Simulation summary

[PW6B95-D3(BJ)//ωB97X-D3(BJ)] product adduct in the gas-phase ligand-exchange reaction of Ir(CH2CHCH2)(CO)3 with BH3 to give IrH(CO)3 and BH2CH2CHCH2, S = 0 (remark: not checked against measurements): enthalpy minus the summed enthalpies of the isolated reactants, all at 298 K = -89.8 kJ mol⁻¹
[PBE0-D3(BJ)//ωB97X-D3(BJ)] the reactant complex of the gas-phase protolysis HfCl4 + CH3OH → Hf(CH3O)Cl3 + HCl, singlet (remark: not checked against measurements): enthalpy minus the summed enthalpies of the isolated reactants, all at 298 K = -75.5 kJ mol⁻¹
[PBE0-D3(BJ)//ωB97X-D3(BJ)] the reactant complex of the gas-phase abstraction MoF5 + CH3 → MoF4 + CH3F, triplet (remark: not checked against measurements): enthalpy minus the summed enthalpies of the isolated reactants, all at 298 K = -29.0 kJ mol⁻¹
[PBE0-D3(BJ)//ωB97X-D3(BJ)] reactant complex of the gas-phase reaction Si(CH3)3(N(CH3)2) + SiF(OH)(OSiH3)2 → Si(CH3)3(OSiF(OSiH3)2) + HN(CH3)2, singlet; second reactant: a molecular model of a silanol beside a fluoride; surface modeled: silica (remark: not checked against measurements): enthalpy minus the summed enthalpies of the isolated reactants, all at 298 K = -54.7 kJ mol⁻¹